Calculations on Y₆BiO₁₂ (space group R3̄, No. 148) ([0001] axis strained uniaxially by -2.4%) with DFT (r2SCAN) yield a density of states within about 0.4 eV of the Fermi energy of 0.571 states/eV per atom, a total energy per atom referenced to zero strain of 5.460 meV atom⁻¹ and an axial stress under uniaxial loading (tensile positive) of -5.259 GPa.